β-K2SO4-type Rb₂CoCl₄ | r2SCAN+U+rVV10 | nearest neighbours (Co–Cl): 2.26 Å | nearest neighbours (Rb–Cl): 3.26 Å
cubic Ca-Zn-Al compound Ca₂ZnAl (space group Fm3̄m) | DFT-r2SCAN | nearest neighbours (Ca–Al): 3.20 Å | nearest neighbours (Ca–Zn): 3.20 Å
tetragonal La-Pd-In compound La₅Pd₂In (space group I4/mcm) | DFT-r2SCAN | nearest neighbours (Pd–Pd): 3.08 Å | nearest neighbours (La–Pd): 3.12 Å | nearest neighbours (La–In): 3.47 Å
trigonal RbK₃Cr₂O₈ (rubidium potassium chromium oxide) (space group P3̄m1) | DFT-r2SCAN | nearest neighbours (Cr–O): 1.62 Å | nearest neighbours (K–O): 2.51 Å | nearest neighbours (Rb–O): 2.76 Å
triclinic TaS₄At (space group P1̄) | r2SCAN+rVV10 | nearest neighbours (S–S): 2.11 Å | nearest neighbours (Ta–S): 2.50 Å | nearest neighbours (At–At): 3.18 Å
tetragonal Sc-Co-Ru compound Sc₃CoRu₂ (space group P4/mmm) | DFT-r2SCAN | nearest neighbours (Sc–Co): 2.74 Å | nearest neighbours (Sc–Ru): 2.74 Å
La2PdAgAs2O2 (space group P-4m2) | DFT-r2SCAN | nearest neighbours (La–O): 2.41 Å | nearest neighbours (Ag–As): 2.56 Å | nearest neighbours (Pd–As): 2.56 Å
tetragonal Rb₂AlH₅ (rubidium aluminum hydride) (space group P4/mmm) | DFT-r2SCAN | nearest neighbours (Al–H): 1.73 Å | nearest neighbours (Rb–H): 2.88 Å